adsorbate-free Ru (0001) facet, surface Ru atom (bonded to 9 Ru, and to B and Cl of the adsorbate; 0.1 Å above the adsorbate-free surface's top heavy atom; one of 3 alike) beside intact adsorbed BCl3, surface coverage 0.99 nm⁻² | r²SCAN ΔSCF on r²SCAN+rVV10 geometries (remark: its lab check passed, but had no case like this; at best metastable, as a reacted form is lower) | Ru 3d5/2 core-level binding energy relative to E_F (calibrated against one experimental peak) 279.75 eV | ΔE_B(Ru 3d5/2) relative to the substrate line -0.25 eV | Ru 3d5/2 initial-state shift vs. the substrate line -0.21 eV | final-state contribution to the Ru 3d5/2 core-level shift relative to the substrate peak -0.04 eV
bond scission in adsorbed CCH2CH2C to give 2 CH2C* on Ir(111) | optB88-vdW//rev-vdW-DF2 (remark: not checked against measurements) | ΔE_rxn (species adsorbed separately) 0.09 eV
amorphous InGaZnO_x (In/Ga/Zn molar ratio 2/2/1), O atom (bonded to 2 In, 1 Ga and 1 Zn; 3.03 Å from the defect) at interstitial H (charge +1; as a hydroxyl; nearest metals Ga at 2.3 Å, Ga at 2.5 Å, Ga at 2.6 Å, In at 2.7 Å and In at 3.5 Å) | r²SCAN (remark: not checked against measurements; a learned potential made the glass; includes a lasting rearrangement of the glass; without the cell's charged background, about 0.2 eV higher per unit of positive charge; with the core hole its sign may differ) | initial-state O 1s core-level shift (CLS) from the mean O binding energy in the defect-free film 0.08 eV | ΔE_B(O 1s, initial state) with respect to the same site in the defect-free cell 0.14 eV
bare CoSi2(111) slab whose topmost trilayer is Si–Co–Si, surface Si atom (bonded to 3 Co and 2 Si, and to S of the adsorbate; level with the adsorbate-free surface's top heavy atom) beside intact adsorbed COS, surface coverage 0.91 nm⁻² | RPBE ΔSCF on r²SCAN+rVV10 geometries (remark: its lab check passed, but had no case like this; at best metastable, as a reacted form is lower) | Si 2p3/2 core-level binding energy relative to E_F (calibrated against one experimental peak) 99.54 eV | ΔE_B(Si 2p3/2) relative to the substrate line 0.04 eV
a-InGaZnO4 model prepared by cooling at 270 K/ps, O atom (bonded to 1 In, 2 Ga and 1 Zn; 2.96 Å from the defect) at interstitial H (charge -1; as H on metal; nearest metals Zn at 1.7 Å, In at 1.9 Å, Zn at 2.6 Å, Ga at 2.8 Å and Ga at 3.0 Å) | HSE06 on r²SCAN geometries (remark: such values missed their lab check; a learned potential made the glass; usually not the lowest form at this charge) | ¹⁷O QCC (C_Q) 2.63 MHz
bare (110) face of molybdenum, reaction C4H10N* → C4H8 + NH2* at a full inhibitor layer of butylamine (bound by BuNH2 → C4H10N* + ½ H2; 5.9 per nm²), cell footprint 1.54 nm² | RPBE//r²SCAN+rVV10 (remark: r2SCAN+rVV10 missed its lab check on layers' densities and losses) | ΔE_rxn (adsorbed products) 1.46 eV | overall reaction energy to the desorbed, non-interacting products 0.15 eV | E_des of the gaseous product -1.31 eV
Y3GaC (yttrium gallium carbide) (#221), relaxed using the r2SCAN functional | LAK + Boltzmann transport with a constant mean free path (remark: the same calculation in r2SCAN missed its lab check; its Fermi surface is small, so slight doping could change this greatly) | apparent charge-carrier density from the modulus of the mean Hall constant at 295 K 0.0375 ×10²² cm⁻³ | carrier Hall mobility normalised to a mean free path of 1 nm at 295 K 6.95 cm2/V·s
OH⁻-induced Si–Si bond breaking in SiH(OSiH3)(SiH3)–SiH3 in water (cluster model for native silicon oxide), 3 extra explicit H2O, [etchant] = 1 M, associative pathway | DLPNO-CCSD(T)/CBS//B3LYP-D4 plus ωB97M-V/SMD solvation (remark: this method missed its lab check; the change with temperature is unreliable; rough, as its top isn't a saddle) | per-bond log10 TST rate (rate in s⁻¹) for 1 M etchant at T = 80 °C 5.1
borophosphosilicate glass with three B and two P to 14 Si (modelled as Si28B6P4O75), reaction P-O + HF → P-F + H-O of one molecule with one P-O bond, at one 1.56 Å bond picked as typical, with the attacked P bonded to 4 O, and the leaving O to 1 P and 1 Si at an angle of 134° to the bond | PBE0-D3(BJ) on r²SCAN+rVV10 geometries (remark: barely checked against measurements; the glass is a bond-switching model; probably about 0.2 eV too low, to judge by coupled cluster on molecules; the highest of 2 saddles; the H passes by way of another atom; a higher saddle may lie on the way) | E_TS (vs. free gas + empty glass) 1.00 eV | activation energy relative to the molecule's lowest-energy state next to the bond 1.50 eV
InGaZnO4 (R3m) with Ti on 25% of the In sites (3.1×10²¹ cm⁻³), crystal with Ga and Zn in separate layers, periodic array of neutral dopants, at the undoped r2SCAN lattice, no spin-orbit coupling | TASK on r²SCAN geometries (remark: not checked against measurements; dopant states pin the Fermi level, so the carrier count is an estimate) | mean energy of the lowest majority-spin Ti d level in the conduction band (above the valence band edge) 3.20 eV | bottom of the lowest majority-spin Ti d level in the conduction band (above the valence band edge) 2.87 eV | top of the lowest majority-spin Ti d level in the conduction band (above the valence band edge) 3.26 eV | occupation of the lowest majority-spin Ti d state in the CB 96 % | share on Ti of the lowest majority-spin Ti d level in the conduction band 88 %
gas-phase dissociative ionization e⁻ + PhEt → C8H9 (SMILES C[CH]c1ccccc1) + H⁺ + 2 e⁻, parent molecule: ethylbenzene | B2GP-PLYP-D3(BJ)//ωB97X-D3(BJ) (remark: this method's mean absolute error is over its lab check's limit; spin-contaminated) | reaction threshold energy from thermochemistry at 0 K 17.34 eV
zinc-blende boron nitride, vacant N lattice site, net charge +1 per defect, number density 1 x 10^20/cm^3, scattering by free charge carriers excluded | HSE06 (partly with r²SCAN force constants) + T-matrix and Boltzmann transport (remark: the same calculation in r2SCAN missed its lab check on dopants that give free carriers; the defect's scattering is probably a little low; from a small supercell, whose images affect the defect strongly; a lower structure may have been missed; this charge state may not be the stable one) | mean phonon relaxation rate due to defect scattering at 3 THz 0.20 ns⁻¹ | mean phonon relaxation rate due to defect scattering at 4 THz 0.68 ns⁻¹ | mean phonon relaxation rate due to defect scattering at 6 THz 4.3 ns⁻¹ | mean phonon relaxation rate due to defect scattering at 8 THz 21 ns⁻¹ | mean phonon relaxation rate due to defect scattering at 12 THz 240 ns⁻¹ | mean phonon relaxation rate due to defect scattering at 16 THz 130 ns⁻¹
a-SiO2 with OH:Si = 1:6 (Si36O75H6 cell), one triplet O2 molecule, bottleneck of one cell, d(center–nearest atom) = 0.63 Å in the unperturbed host, guest–host d_min = 1.97 Å for O···H | r²SCAN on r²SCAN+rVV10 geometries (remark: not checked against measurements; the glass is a bond-switching model; the search can miss sites where the gas takes an electron or reacts) | bottleneck energy of the easiest permeation path through the glass, relative to the permeant in vacuum 0.93 eV | overall diffusion barrier along the optimal minimum-energy path (MEP) through the glass, referenced to the lowest-energy site 1.02 eV
amorphous SiO2 (low density), reaction Si-O + HF → Si-F + H-O of one molecule with one Si-O bond, local geometry of one site selected for a low transition state: Si–O 1.62 Å, Si–O–Si 129°, 4 O nearest neighbours at the attacked Si, 2 Si at the leaving O | rev-vdW-DF2 on r²SCAN+rVV10 geometries (remark: not checked against measurements; the glass is a bond-switching model) | initial-state energy (molecule next to the bond) referenced to the free gas and the bare glass -0.35 eV
(001)-oriented monoclinic HfO2 on amorphous SiO2, O atom (bonded to 4 Hf at 2.13 to 2.26 Å; 3.3 Å from the defect's centre; 5.1 Å into the monoclinic HfO2 from the interface) at interstitial H (charge +1; 4.8 Å into the monoclinic HfO2 from the interface) in a stack | r²SCAN ΔSCF on HSE06 geometries (remark: atoms' shifts narrowly missed their lab check; one small model of the interface) | ΔBE (O 1s, same atom, with defect minus without) 0.18 eV
tetragonal SnO2 (P42/mnm) doped with 5.7×10²⁰ cm⁻³ W (2.08% of the Sn sites), periodically repeated neutral dopants, lattice constants fixed at the undoped r2SCAN values, no SOC | TASK on r²SCAN geometries (remark: not checked against measurements; dopant states pin the Fermi level, so the carrier count is an estimate) | rms electron–impurity matrix element times supercell volume at momentum transfer 0.57 Å⁻¹, 1.07 eV from the band edge 72 eV Å³
4H-SiC (P63mc), P on C's site next to interstitial N, 4H polytype, charge 0, on the C site with 4 Si at 1.88 to 1.90 Å | r²SCAN (remark: such values missed their lab check; the frozen core may make Si's shifts 10 to 20% too large) | initial-state chemical shift of the silicon 2p binding energy for one atom 3.7 Å from the centre of the defect, referenced to the perfect lattice -0.27 eV | initial-state chemical shift of the silicon 2p binding energy for one atom 4.0 Å from the centre of the defect, referenced to the perfect lattice -0.25 eV | initial-state chemical shift of the silicon 2p binding energy for one atom 4.3 Å from the centre of the defect, referenced to the perfect lattice 0.02 eV | initial-state chemical shift of the silicon 2p binding energy for one atom 5.1 Å from the centre of the defect, referenced to the perfect lattice -0.24 eV
three-step thermal ALD of IrAl with IrH(PF3)4, Al(CH3)3 and H2 pulses, in that order, on IrAl(110) with mixed Al–Ir termination, doses: 10 Pa for 2 s then 100 Pa for 10 s then 100 Pa for 10 s, with 5 s purges | a mean-field microkinetic model on RPBE//rev-vdW-DF2 (worse than guessing on published processes) (remark: this model missed its lab check; growth from the precursor alone may be false; the cycles deposit an excess of the co-reactant's metal, with solid C favoured) | net Al GPC at 400 °C 1.3 atoms/nm² | net Ir GPC at 400 °C 0.00 atoms/nm²
bare Cu(111) versus β-Si3N4(0001) with 6.0 OH and 6.0 NH per nm², initial uptake of tetrakis(tert-butoxo)hafnium with no inhibitor, precursor at 10 Pa | transition-state theory on r²SCAN+rVV10 (no better than guessing on published processes) (remark: this method missed its lab check on sticking probabilities; first steps on ideal surfaces, not a film's selectivity; the slab has a lower form; this approach missed its lab check on selectivity) | log10(rate on Cu(111) / rate on hydroxylated Si3N4) at 150 °C 2.1 | log10(rate on Cu(111) / rate on hydroxylated Si3N4) at 250 °C 2.7
indium(III) arsenide (#216), intrinsic SF on (111) | LDA on r²SCAN geometries | electron potential energy discontinuity at the fault, positive if higher on the cation-face side 0.014 eV
cleavage of one H atom from adsorbed CH3NH2 to form CH2NH2* and H* on the Sc/Si termination of ScSi(010) (axes chosen so that c < a < b) | RPBE//rev-vdW-DF2 (remark: not checked against measurements; the program warned about an electronic state) | ΔE_rxn (species adsorbed separately) 0.19 eV
H2 adsorbed on Rh(111) precovered with 3.0 CH2CHCH2 per nm², 1.01 nm² cell | r²SCAN+rVV10//rev-vdW-DF2 (remark: the same calculation in rev-vdW-DF2 missed its lab check on clean surfaces; an adsorbed state may be short-lived; it may split as it lands; the slab's lower magnetic state isn't used) | surface binding energy of the adsorbate, E_b (negative if bound) -0.50 eV | change in adsorption energy relative to the clean surface (positive = weaker binding) 0.16 eV
amorphous InGaZnO_x (In/Ga/Zn molar ratio 2/3/1), O atom (bonded to 1 In and 2 Ga; 2.84 Å from the defect) at an O vacancy holding two H (charge +2; as one H on metal and a hydroxyl; the missing O was bonded to 2 In, 1 Ga and 1 Zn; nearest metals Ga at 1.8 Å, In at 2.2 Å, Zn at 2.5 Å, In at 2.5 Å and In at 3.6 Å) | r²SCAN (remark: such values missed their lab check; a learned potential made the glass) | ¹⁷O QCC (C_Q) 5.62 MHz | quadrupole asymmetry parameter η 0.35
free-standing brookite TiO2(001) slab with 6 cation layers, orientation given for a 9.2 × 5.4 × 5.1 Å bulk cell, each surface carrying 2 adsorbed HCl per 50 Å² | one-shot HSE06 on r²SCAN+rVV10 orbitals and geometries (remark: this method missed its lab check; sensitive to the arrangement of H; the k-mesh can miss a band edge) | ionization energy from the bulk VBM averaged over both surfaces 8.86 eV